crystal; space group; experiment; method; remark; result
TlRbSiSe3; P1; -; DFT-PBEsol; -; "hole eff. mass (directional harmonic avg.) 1.239 mₑ; modulus of rigidity (Hill average) 6.33 GPa; Young's modulus (Voigt–Reuss–Hill average) 16.37 GPa; maximum zone-centre vibrational frequency of the computational cell 452.5 1/cm; ΔE_mix vs. P-1 Tl2SiSe3 and P-1 Rb2SiSe3 -2.269 meV/atom; Poisson's ratio from the Hill-averaged bulk and shear moduli 0.293"
ZrTeH2; R3m; -; TASK; -; hole eff. mass (directional harmonic avg.) 0.279 mₑ
zinc indium selenide (ZnIn2Se4); R3m; -; r2SCAN+D4; -; hole eff. mass (directional harmonic avg.) 0.229 mₑ
TlScCl2F4; C2/m; -; DFT-r2SCAN; doubtful; hole eff. mass (directional harmonic avg.) 1.251 mₑ
SrMgO2; P4/nmm; -; DFT-PBEsol; doubtful; hole eff. mass (directional harmonic avg.) 1.484 mₑ
CuRbCs4O2Se; P4/mmm; -; DFT-r2SCAN; doubtful; hole eff. mass (directional harmonic avg.) 2.371 mₑ
Tl2YLuTe3S; Pm; -; DFT-PBEsol; -; "hole eff. mass (directional harmonic avg.) 0.241 mₑ; modulus of rigidity (Hill average) 21.64 GPa; Young's modulus (Voigt–Reuss–Hill average) 53.65 GPa; Poisson's ratio from the Hill-averaged bulk and shear moduli 0.239; vL (polycrystal) 2.930 km/s"
SnZr2Ba3O9; P-3m1; -; DFT-PBEsol; doubtful; hole eff. mass (directional harmonic avg.) 1.175 mₑ
ordered Y2Si0.5Ge1.5O7; Pm; -; DFT-r2SCAN; doubtful; hole eff. mass (directional harmonic avg.) 4.019 mₑ
BiLi9Sb2; Immm; -; DFT-r2SCAN; -; hole eff. mass (directional harmonic avg.) 0.274 mₑ
Ag2BaSeTe; P3m1; -; TASK; -; hole eff. mass (directional harmonic avg.) 0.369 mₑ
GeAs4STe6; P-3m1; -; DFT (LDA); doubtful: the gap is so narrow that the bands may be inverted; hole eff. mass (directional harmonic avg.) 0.057 mₑ
MoBaS4; I4_1/a; -; DFT-r2SCAN; -; hole eff. mass (directional harmonic avg.) 1.282 mₑ
Ga4Sr2BaO9; R32; -; DFT-r2SCAN; doubtful; hole eff. mass (directional harmonic avg.) 1.556 mₑ
IrSrO6I; P312; -; DFT-r2SCAN; -; hole eff. mass (directional harmonic avg.) 2.644 mₑ
BiSbTe3; Pmn2_1; BiSbTe3 (R-3m): hole mass = 0.14 m_e (single crystal, cyclotron mass, p-type metallic sample, Shubnikov-de Haas oscillations); r2SCAN+D4; -; hole eff. mass (directional harmonic avg.) 0.359 mₑ
Ba2O8IBr3; C2; -; DFT-PBEsol; -; "hole eff. mass (directional harmonic avg.) 1.546 mₑ; maximum zone-centre vibrational frequency of the computational cell 735.9 1/cm"
TaTe2H; R3m; -; r2SCAN+D3(BJ); doubtful; hole eff. mass (directional harmonic avg.) 1.170 mₑ
Zn2Hg2CaSe5; I-4m2; -; DFT-r2SCAN; -; hole eff. mass (directional harmonic avg.) 0.591 mₑ
LiTlBr2; Cmcm; -; r2SCAN+rVV10+SOC; -; hole eff. mass (directional harmonic avg.) 0.699 mₑ
Sn6SeTe5; C2/m; -; TASK; doubtful: the gap is so narrow that the bands may be inverted; hole eff. mass (directional harmonic avg.) 0.027 mₑ
BaSi4O9; C2; -; mTASK; -; hole eff. mass (directional harmonic avg.) 2.075 mₑ
RbClF2; R-3m; -; DFT (LDA); doubtful; hole eff. mass (directional harmonic avg.) 3.623 mₑ
CaC2N2SeS; P-1; -; BLYP; -; hole eff. mass (directional harmonic avg.) 3.550 mₑ